{"compound": "hexagonal Pd2Si (dipalladium silicide)", "space_group": "No. 189", "system": "interstitial Cl diffusion, on the way Cl takes a site of Pd and pushes that atom out, in the fastest direction, nearly isotropic", "method": "r2SCAN + harmonic transition-state theory", "remark": "not checked against measurements; the whole cell distorts at a saddle, so it may depend much on the cell's size; the small cell strains the saddle, raising its energy; the barrier within one plane is at rougher settings; one hop wasn't confirmed by a DFT saddle, so a barrier may be higher; a lower path may have been missed", "log₁₀ D (D in m²/s) at 100 °C": -35.1, "log₁₀ D (D in m²/s) at 400 °C": -22.4, "log₁₀ D (D in m²/s) at 800 °C": -16.2, "effective activation energy of diffusivity, −k_B d(ln D)/d(1/T), at 400 °C [eV]": 2.22, "base-10 logarithm of the Arrhenius prefactor for diffusion in m²/s at 400 °C": -5.7}
{"compound": "NiAl", "space_group": "Pm-3m", "system": "I migration by the interstitial mechanism, at rest I takes a site of Al and pushes that atom out", "method": "PBEsol + harmonic transition-state theory on rescaled r2SCAN geometries and vibrations", "remark": "not checked against measurements; the lowest interstitial has a host atom off its site, which may take a high barrier to reach; the small cell strains the interstitial, raising its energy; the small cell strains the saddle, raising its energy; one saddle of the network is mostly a move of host atoms, with an assumed prefactor; most of the impurity would be trapped at vacancies, so a measured diffusivity would be lower; reaching this path from the most stable site may cost more", "log₁₀ D (D in m²/s) at 100 °C": -16.2, "log₁₀ D (D in m²/s) at 400 °C": -12.6, "log₁₀ D (D in m²/s) at 800 °C": -11.1, "effective activation energy of diffusivity, −k_B d(ln D)/d(1/T), at 400 °C [eV]": 0.58, "base-10 logarithm of the Arrhenius prefactor for diffusion in m²/s at 400 °C": -8.3}
{"compound": "Ta4N5", "space_group": "I4/m", "system": "O migration by the interstitial mechanism, in the fastest direction, along [001]", "method": "RPBE + harmonic transition-state theory on rescaled r2SCAN geometries and vibrations", "remark": "not checked against measurements; most of the impurity would be trapped at vacancies, so a measured diffusivity would be lower", "log₁₀ D (D in m²/s) at 100 °C": -28.4, "log₁₀ D (D in m²/s) at 400 °C": -18.5, "log₁₀ D (D in m²/s) at 800 °C": -13.9, "effective activation energy of diffusivity, −k_B d(ln D)/d(1/T), at 400 °C [eV]": 1.64, "base-10 logarithm of the Arrhenius prefactor for diffusion in m²/s at 400 °C": -6.2}
{"compound": "Co", "space_group": "P63/mmc", "system": "S migration by the interstitial mechanism, ferromagnetic, in the fastest direction, within the (001) plane", "method": "RPBE + harmonic transition-state theory", "remark": "not checked against measurements; most of the impurity would be trapped at vacancies, so a measured diffusivity would be lower", "log₁₀ D (D in m²/s) at 100 °C": -13.2, "log₁₀ D (D in m²/s) at 400 °C": -10.1, "log₁₀ D (D in m²/s) at 800 °C": -8.7, "effective activation energy of diffusivity, −k_B d(ln D)/d(1/T), at 400 °C [eV]": 0.51, "base-10 logarithm of the Arrhenius prefactor for diffusion in m²/s at 400 °C": -6.3}
{"compound": "tetragonal Ti2CN", "space_group": "No. 141", "system": "interstitial O diffusion, at rest O takes a site of N and pushes that atom out, in the fastest direction, along [001]", "method": "PBEsol + harmonic transition-state theory on rescaled r2SCAN geometries and vibrations", "remark": "not checked against measurements; the lowest interstitial has a host atom off its site, which may take a high barrier to reach; in the undisturbed crystal it would dissolve less, bind to vacancies much more strongly and perhaps move faster; most of the impurity would be trapped at vacancies, so a measured diffusivity would be lower; reaching this path from the most stable site may cost more", "log₁₀ D (D in m²/s) at 100 °C": -36.0, "log₁₀ D (D in m²/s) at 400 °C": -23.3, "log₁₀ D (D in m²/s) at 800 °C": -17.4, "effective activation energy of diffusivity, −k_B d(ln D)/d(1/T), at 400 °C [eV]": 2.11, "base-10 logarithm of the Arrhenius prefactor for diffusion in m²/s at 400 °C": -7.5}
{"compound": "ZrSi2", "space_group": "Cmcm", "system": "B migration by the interstitial mechanism, at rest B takes a site of Si and pushes that atom out, in the slowest direction, along [010]", "method": "r2SCAN + harmonic transition-state theory", "remark": "not checked against measurements; one saddle of the network is mostly a move of host atoms, with an assumed prefactor; an unconverged hop may be higher; most of the impurity would be trapped at vacancies, so a measured diffusivity would be lower", "log₁₀ D (D in m²/s) at 100 °C": -22.8, "log₁₀ D (D in m²/s) at 400 °C": -15.4, "log₁₀ D (D in m²/s) at 800 °C": -12.0, "effective activation energy of diffusivity, −k_B d(ln D)/d(1/T), at 400 °C [eV]": 1.23, "base-10 logarithm of the Arrhenius prefactor for diffusion in m²/s at 400 °C": -6.2}
{"compound": "cubic PtAl2 (platinum dialuminide)", "space_group": "No. 225", "system": "interstitial Ar diffusion, at rest Ar takes a site of Pt and pushes that atom out", "method": "PBEsol + harmonic transition-state theory on rescaled r2SCAN geometries and vibrations", "remark": "not checked against measurements; the lowest interstitial has a host atom off its site, which may take a high barrier to reach; in the undisturbed crystal it would dissolve less, bind to vacancies much more strongly and perhaps move faster; the saddle has a very soft mode, so its vibrations are rough; one saddle of the network is mostly a move of host atoms, with an assumed prefactor; reaching this path from the most stable site may cost more", "log₁₀ D (D in m²/s) at 100 °C": -29.0, "log₁₀ D (D in m²/s) at 400 °C": -19.1, "log₁₀ D (D in m²/s) at 800 °C": -14.5, "effective activation energy of diffusivity, −k_B d(ln D)/d(1/T), at 400 °C [eV]": 1.65, "base-10 logarithm of the Arrhenius prefactor for diffusion in m²/s at 400 °C": -6.7}
{"compound": "NiSi", "space_group": "Pnma", "system": "P migration by the interstitial mechanism, at rest P takes a site of Si and pushes that atom out, in the fastest direction, along [010]", "method": "RPBE + harmonic transition-state theory on rescaled r2SCAN geometries and vibrations", "remark": "not checked against measurements; the lowest interstitial has a host atom off its site, which may take a high barrier to reach; in the undisturbed crystal it would dissolve less, bind to vacancies much more strongly and perhaps move faster; one saddle of the network is mostly a move of host atoms, with an assumed prefactor; most of the impurity would be trapped at vacancies, so a measured diffusivity would be lower; reaching this path from the most stable site may cost more", "log₁₀ D (D in m²/s) at 100 °C": -26.9, "log₁₀ D (D in m²/s) at 400 °C": -18.1, "log₁₀ D (D in m²/s) at 800 °C": -14.0, "effective activation energy of diffusivity, −k_B d(ln D)/d(1/T), at 400 °C [eV]": 1.47, "base-10 logarithm of the Arrhenius prefactor for diffusion in m²/s at 400 °C": -7.1}